Simulation summary

B1 LaN by r²SCAN with the gap of HSE06, with independent particles -> film extinction coefficient at 365 nm 0.71, film n at 365 nm 2.48
orthorhombic CdMg2S3 in Cmc21, No. 36 by r2SCAN -> ion-clamped dielectric constant 4.23, frequency of the softest optical mode at the Brillouin-zone center 60 1/cm, frequency of the highest optical mode at the Γ point (LO–TO splitting included) 409 1/cm, mean polar phonon frequency 228 1/cm
(211)-oriented tetragonal Er2Ni2Sn surface in P4/mbm, No. 127, spin-unpolarized by r2SCAN -> electron work function 3.7 eV
monoclinic Fe8Ga2Sn in C2/m, No. 12 by r2SCAN -> bulk modulus B0 144 GPa
hexagonal Al2CaP2 in P63/mmc, No. 194 by r2SCAN -> high-frequency dielectric constant ε∞ (r2SCAN) 9.14
triclinic Ba2CoO9Se3 in P-1, No. 2 by r²SCAN+U -> density ρ 4.76 g/cm3, E_compound − E_competing phases 5 meV/atom
Y4Ti3O12 in P-1 by DD-RSH-CAM with spin-orbit coupling -> calculated energy by which the lowest direct gap exceeds the band gap with the DD-RSH-CAM functional 0.10 eV
orthorhombic GePd by PBEsol with the coupling to phonons -> γ 1.61 mJ/(mol K²)
orthorhombic N5Ta3 in Cmcm, No. 63 by r2SCAN -> G-modulus 109 GPa, E 286 GPa
tetragonal GaIn2P3 in I-4m2, No. 119 by Boltzmann equation in the hybrid HSE06 -> ratio of coherences' conductivity κC to total lattice thermal conductivity at 300 K (Boltzmann equation, HSE06) 0.13 %, HSE06 Boltzmann-transport lattice thermal conductivity anisotropy (highest/lowest direction) at 300 K 1.40, HSE06 Boltzmann-transport lattice thermal conductivity κl along the poorest-conducting direction at 300 K 37.18 W/(m K), average phonon broadening relative to mode frequency at 300 K from the BTE with the HSE06 hybrid functional 0.27 %, Tr(κph)/3 at 300 K at the HSE06 level 47.1 W/(m K)
BaNdAlO4 in I4mm, (110) surface by r2SCAN (remark: 4f levels left out) -> valence band maximum below the vacuum level 5.1 eV
Ga4AsP3 in P-43m by r2SCAN -> density ρ 4.45 g/cm3, E_compound − E_competing phases 6 meV/atom, E_coh 3.55 eV per atom